Calculated properties

compound & symmetry & system & experiment & theory & remark & result \\
\hline
Ga3BAs4 & P1, no. 1 & neutral missing gallium atom (VGa) (site 3 of 3), supercell size: 32 atoms, reference: pure elements & - & LDA & doubtful: it includes the strain energy of another functional's geometry & formation enthalpy 2.87 eV \\
MgHgSe2(100) surface & Pna2_1, no. 33 & slab thickness = 11.1 Å & - & GGA-PBEsol & - & theoretical direct band gap 1.320 eV \\
Li8Pb3 & C2/m, no. 12 & - & - & optB86b-vdW & - & electronic density of states near the Fermi level (within about 0.4 eV) 0.234 states/eV per atom \\
alpha-quartz silicon dioxide & P3_221, no. 154 & lithium on the silicon site (LiSi), 16.7% Li substitution & undoped SiO2 (quartz, P3121): band gap 9.0 eV (approximate) & GGA-PBEsol & doubtful: the cells may differ in a second way, such as a distortion that only some of them made, so their differences needn't come from the stated change & theoretical width of the largest electronic gap close to EF 4.067 eV; theoretical energy gap between occupied and unoccupied states 0.000 eV \\
Ag2Cu7(11-20) surface & R-3, no. 148 & slab thickness = 4.6 Å & - & HSE06 & - & theoretical VBM–CBM gap 0.00 eV \\
VB3(11-20) surface & R-3m, no. 166 & slab thickness = 7.3 Å & - & r2SCAN+D3(BJ) & - & electronic density of states near the Fermi level (within about 0.2 eV) 0.293 states/eV per atom \\
lithium chloride (LiCl) & P4_2/mnm, no. 136 & (100) facet, slab thickness = 13.1 Å & bulk LiCl (NaCl structure, Fm-3m): band gap 9.4 eV & GGA-PBEsol & - & theoretical VBM–CBM gap 5.73 eV \\
LiVSe2(11-20) surface & R3m, no. 160 & slab thickness = 16.8 Å & - & GGA-PBEsol & - & electron affinity χ 4.26 eV \\
HfRh6Al5 & Cmmm, no. 65 & - & - & r²SCAN & - & E_f -1.12 eV/atom \\
SnPt3S4Se4 & Cm & neutral S-on-Pt antisite (next to 3 S and 3 Se), 36-atom cell, from the pure elements & - & LDA & doubtful: it includes the strain energy of another functional's geometry & formation enthalpy 1.94 eV \\
ScNbB3(001) surface & Cmcm, no. 63 & slab thickness = 6.2 Å & - & r²SCAN & - & mean distance to the closest neighbouring atom 1.995 Å; geometric slab thickness excluding atomic radii 5.001 Å; closest atom–atom distance 1.680 Å \\
Li3SmBi2(11-20) surface & P-3m1, no. 164 & slab thickness = 7.0 Å & - & GGA-PBEsol & - & mean distance to the closest neighbouring atom 2.843 Å; geometric slab thickness excluding atomic radii 4.926 Å; closest atom–atom distance 2.741 Å \\